First-principles data

| Crystal | Space group | Method | Result |
|---|---|---|---|
| Ca<sub>2</sub>PdZn<sub>5</sub> | Cmcm, no. 63 | DFT-r2SCAN | Ca 3d contribution to N(E<sub>F</sub>) in states per eV per Ca atom 0.50; Pd 4d contribution to N(E<sub>F</sub>) in states per eV per Pd atom 0.13; Zn 3d contribution to N(E<sub>F</sub>) in states per eV per Zn atom 0.007 |
| CoPtTe<sub>4</sub> | C2/m, no. 12 | r2SCAN+rVV10 | Co 3d contribution to N(E<sub>F</sub>) in states per eV per Co atom 0.26; Pt 5d contribution to N(E<sub>F</sub>) in states per eV per Pt atom 0.083; Te 5s contribution to N(E<sub>F</sub>) in states per eV per Te atom 0.009; Te 5p contribution to N(E<sub>F</sub>) in states per eV per Te atom 0.30 |
| HfNi<sub>2</sub>Al<sub>5</sub> | I4/mmm, no. 139 | DFT-r2SCAN | Hf 5d contribution to N(E<sub>F</sub>) in states per eV per Hf atom 0.54; Ni 3d contribution to N(E<sub>F</sub>) in states per eV per Ni atom 0.37; Al 3p contribution to N(E<sub>F</sub>) in states per eV per Al atom 0.14 |
| La<sub>8</sub>AsTe<sub>4</sub>S<sub>3</sub> | R-3m, no. 166 | r2SCAN+rVV10 | S 3p contribution to N(E<sub>F</sub>) in states per eV per S atom 0.030 |
| CeYbSi<sub>2</sub>O<sub>7</sub> | C2, no. 5 | r2SCAN+U | Ce 5d contribution to N(E<sub>F</sub>) in states per eV per Ce atom 0.006; Ce 4f contribution to N(E<sub>F</sub>) in states per eV per Ce atom 4.95; Yb 5d contribution to N(E<sub>F</sub>) in states per eV per Yb atom 0.006; Yb 4f contribution to N(E<sub>F</sub>) in states per eV per Yb atom 4.69; Si 3p contribution to N(E<sub>F</sub>) in states per eV per Si atom 0.004; O 2p contribution to N(E<sub>F</sub>) in states per eV per O atom 0.025 |
| LuFe2O4 | C2/m | r2SCAN+U | Lu 5d contribution to N(E<sub>F</sub>) in states per eV per Lu atom 0.002; Lu 4f contribution to N(E<sub>F</sub>) in states per eV per Lu atom 0.00; Fe 3d contribution to N(E<sub>F</sub>) in states per eV per Fe atom 0.41; O 2p contribution to N(E<sub>F</sub>) in states per eV per O atom 0.037 |
| Li<sub>4</sub>MnU<sub>3</sub>Se<sub>8</sub> | R-3m, no. 166 | DFT-r2SCAN | Mn 3d contribution to N(E<sub>F</sub>) in states per eV per Mn atom 0.047; U 6d contribution to N(E<sub>F</sub>) in states per eV per U atom 0.15; U 5f contribution to N(E<sub>F</sub>) in states per eV per U atom 0.68; Se 4p contribution to N(E<sub>F</sub>) in states per eV per Se atom 0.052 |
| Ti<sub>3</sub>CrIr<sub>2</sub> | Cmmm, no. 65 | DFT-r2SCAN | Ti 3d contribution to N(E<sub>F</sub>) in states per eV per Ti atom 0.22; Cr 3d contribution to N(E<sub>F</sub>) in states per eV per Cr atom 0.39; Ir 5d contribution to N(E<sub>F</sub>) in states per eV per Ir atom 0.092 |
| WMo | Fd-3m, no. 227 | DFT-r2SCAN | W 5d contribution to N(E<sub>F</sub>) in states per eV per W atom 0.42; Mo 4d contribution to N(E<sub>F</sub>) in states per eV per Mo atom 0.44 |
| Y<sub>2</sub>Pd<sub>3</sub>P | Fmmm, no. 69 | DFT-r2SCAN | Y 4d contribution to N(E<sub>F</sub>) in states per eV per Y atom 0.30; Pd 4d contribution to N(E<sub>F</sub>) in states per eV per Pd atom 0.16; P 3p contribution to N(E<sub>F</sub>) in states per eV per P atom 0.23 |
| SrEuAg2S2F2 | P4mm, no. 99 | DFT-r2SCAN | Ag 4d contribution to N(E<sub>F</sub>) in states per eV per Ag atom 0.001; Sr 4d contribution to N(E<sub>F</sub>) in states per eV per Sr atom 0.002; Eu 5d contribution to N(E<sub>F</sub>) in states per eV per Eu atom 0.014; Eu 4f contribution to N(E<sub>F</sub>) in states per eV per Eu atom 2.13; S 3p contribution to N(E<sub>F</sub>) in states per eV per S atom 0.017; F 2p contribution to N(E<sub>F</sub>) in states per eV per F atom 0.005 |
| Zn2AlTe4 | P-42m | r2SCAN+rVV10 | Zn 3d contribution to N(E<sub>F</sub>) in states per eV per Zn atom 0.040; Al 3p contribution to N(E<sub>F</sub>) in states per eV per Al atom 0.048; Te 5s contribution to N(E<sub>F</sub>) in states per eV per Te atom 0.015; Te 5p contribution to N(E<sub>F</sub>) in states per eV per Te atom 1.18 |